Computed values

[r²SCAN+U+rVV10] W2O2Te3Se4Cl8 (Cc): modulus of rigidity = 12.0 GPa, elastic modulus = 30.2 GPa, Poisson's ratio (μ) = 0.26, density = 4.69 g/cm^3, B = 20.0 GPa, universal anisotropy = 0.77
[r²SCAN+rVV10] C14H19NO (Pc): m_e* along a = 1.2 m₀, effective mass of electrons along the ab-plane normal = 12 m₀, electron mass parallel to the b-axis = 14 m₀
[r2SCAN] Ta3SiC (Cmcm): spectral reflectance R(λ) at 450 nm = 50 %, spectral reflectance R(λ) at 550 nm = 50 %, spectral reflectance R(λ) at 633 nm = 56 %, spectral reflectance R(λ) at 650 nm = 57 %
[r²SCAN+U] NaPuMoO4(SeO4) (I-4): ΔE_hull = 31 meV per atom, density = 5.99 g/cm^3
[r²SCAN+rVV10] TlSnAsF6 (P3): theoretical band gap E_g = 3.53 eV
[r2SCAN] antiferroelectric orthorhombic sodium niobate (Pbcm): mean Bader atomic volume of sodium = 8.1 Å3, mean Bader atomic volume of niobium = 9.0 Å3, mean Bader atomic volume of oxygen = 14.1 Å3
[r2SCAN] LiOsO2F2 (P21/c): electron effective mass m_e* along the c direction = 1.4 m₀, electron mass parallel to the b-axis = 6.5 m₀
[r2SCAN] potassium tetrafluoroargentate(II) (K2AgF4) (P21/c): K_0 = 35 GPa
[r2SCAN] Sc-Co-Zn-In compound Sc3Co2ZnIn3 (P-6): DOS(E_F) = 0.72 per eV per atom
[r²SCAN+rVV10] dilithium biphenyldicarboxylate (C14H8Li2O4) (P21/c): ratio of bulk modulus to shear modulus = 2.90, speed of longitudinal sound waves = 5.47 km/s, transverse speed of sound = 2.66 km/s, average sound velocity = 2.99 km/s, Θ_D = 423 K, minimal lattice thermal conductivity (k_min) = 1.4 W/(m·K)
[r2SCAN] strontium copper silver nitride Sr4CuAgN2 (Amm2): absorptance averaged over the solar spectrum in the opaque limit = 56 %, T_vis of a 10 nm film = 40 %, spectral extent of optical hyperbolicity = 0.51 eV, mean imaginary dielectric constant ε₂ due to interband transitions at wavelengths of 800 to 2500 nm = 8.5
[r²SCAN+rVV10] thallium lanthanum chloride TlLa4Cl5 (C2/m): average volume per atom = 30.6 Å³/atom